Simulation summary

According to r2SCAN on HSE06 geometries, the N(i)–H(i) center in GaN (charge +1, spin 1/2, about C1 symmetry, nucleus: Ga with 4 N at 1.91 to 1.92 Å, 1.91 Å from the atom with the most spin) (remark: the isotropic part lacks core polarization; in a test radical the isotropic part was over 25% off the all-electron value) has an isotropic hf interaction constant a of ⁶⁹Ga of -69.1 MHz and a ⁶⁹Ga anisotropic hyperfine parameter b (A∥ = a + 2b) of -2.21 MHz.
According to r2SCAN on HSE06 geometries, the O(i)–O(i) center in monoclinic Ga2O3 (charge -1, spin 1/2, about Ci symmetry, nucleus: Ga with 6 O at 1.92 to 2.08 Å, 4.4 Å from the atom with the most spin, mean of 2 alike) (remark: this charge is never the stable one; the isotropic part lacks core polarization; in a test radical the isotropic part was over 25% off the all-electron value) has an isotropic hf interaction constant a of ⁶⁹Ga of 8.75 MHz and a ⁶⁹Ga anisotropic hyperfine parameter b (A∥ = a + 2b) of 1.21 MHz.